DFT results

r2SCAN+rVV10 gives the point defect Sn_Cr (site 1 of 2) in CaCr₂HfO₆ (R3) (site fraction 1/8) (remark: doubtful: it includes the strain energy of another functional's geometry) a substitution energy of 3.63 eV.

r2SCAN predicts that the point defect Ti_Mo in Cr3Si-type Mo₃Al (site fraction 1/24) has a substitution energy of -0.40 eV.

r2SCAN predicts that the point defect As_N (site 8 of 8) in YScN₂ (R3m) (site fraction 1/24) has a substitution energy of 3.37 eV.

rVV10 predicts that the point defect Nb_Ta (site 2 of 2) in Ta₂WMoSe₈ (P3m1) (site fraction 1/6) has a substitution energy of -0.20 eV.

PBEsol gives Au substituting for Al in Sr2AlNbO6 (Fm-3m) (1 in 4) a substitution energy of 9.96 eV.

LDA gives the point defect Cd_Al in BaAgAlH₆ (F-43m) (site fraction 1/4) (remark: doubtful: it includes the strain energy of another functional's geometry) a substitution energy of 1.11 eV.

PBEsol gives the point defect F_O in YCu₃O₄ (Pm-3n) (site fraction 1/16) a substitution energy of -0.32 eV.

PET-MAD-S 1.6 (machine-learned potential) gives the point defect Cu_Au in Sr₈RhAu₂ (C2/m) (site fraction 1/6) a substitution energy of 1.96 eV.

SevenNet-0+D3(BJ) (machine-learned potential) predicts that the point defect F_O (4-fold site) in KAgCO₃ (potassium silver carbonate) (Ibca) (site fraction 1/12) has a substitution energy of 0.28 eV.

PBEsol predicts that the point defect Si_Ga in Sc₄RuCu₂Ga (R-3m) (site fraction 1/4) has a substitution energy of -0.26 eV.

PBEsol predicts that the point defect Sc_Nb (next to 2 Al, 6 Mo and 6 Nb) in Nb₆Mo₅Al (C2/m) (site fraction 1/12) has a substitution energy of 0.47 eV.

r2SCAN+rVV10 gives the point defect Si_Pt (site 3 of 3) in tetragonal Pt₃Al (P4/mbm) (site fraction 1/24) a substitution energy of -0.66 eV.

r2SCAN+D3(BJ) predicts that the point defect Sb_Se (site 3 of 4) in Nb₂WReSe₈ (Pmm2) (site fraction 1/16) (remark: doubtful) has a substitution energy of 0.95 eV.

PBEsol predicts that the point defect Ta_Mo (site 2 of 2) in beta-magnesium molybdate (site fraction 1/4) has a substitution energy of 0.15 eV.

optPBE-vdW gives the point defect Bi_Se in Hg₂Zn₂S₃Se (Cm) (site fraction 1/4) (remark: doubtful: it includes the strain energy of another functional's geometry) a substitution energy of 2.20 eV.

r2SCAN predicts that the point defect Ag_Cu in Pd₅AuCu₂ (I4/mmm) (site fraction 1/8) has a substitution energy of 0.15 eV.